Computed values

Within DFT (LDA), ordered Sc₀.₅Ga₀.₅N (#1) (remark: doubtful: it includes the strain energy of another functional's geometry) is found to have an energy relative to the composition-weighted average of GaN and ScN in their F4̄3m forms of 70.34 meV per atom.